Simulation summary

## Sr$_4$Zn$_2$Ge(010) slab (Pnma, orthorhombic)
PET-MAD, on structures that it relaxed and DFT didn't results
remark: on (010), with the saddle 0.08 eV below the gas
dissociative adsorption barrier of gas-phase NH$_3$ (MLIP, on MLIP-relaxed structures): 0.00 eV

## Sr$_3$LaAs$_2$Te(100) slab (C2, monoclinic)
PET-MAD, on structures that it relaxed and DFT didn't results
remark: on (100), with the saddle 0.27 eV below the gas
dissociative adsorption barrier of gas-phase NH$_3$ (MLIP, on MLIP-relaxed structures): 0.00 eV

## TbZr$_2$Te$_4$(001) slab (C2/m, monoclinic)
PET-MAD, on structures that it relaxed and DFT didn't results
remark: on (001), N next to Tb, H to Tb and Te
dissociative adsorption barrier of gas-phase NH$_3$ (MLIP, on MLIP-relaxed structures): 0.01 eV
dissociation barrier of adsorbed NH$_3$ (MLIP, on MLIP-relaxed structures): 1.32 eV
transition-state energy E$_{TS}$ for dissociative adsorption of NH$_3$ (ML force field for both relaxation and energies): 0.01 eV

## Ca5As3 (P63/mcm), (10-12) surface
PET-MAD, on structures that it relaxed and DFT didn't results
remark: on (10−12), with the saddle 0.16 eV below the gas
dissociative adsorption barrier of gas-phase NH$_3$ (MLIP, on MLIP-relaxed structures): 0.00 eV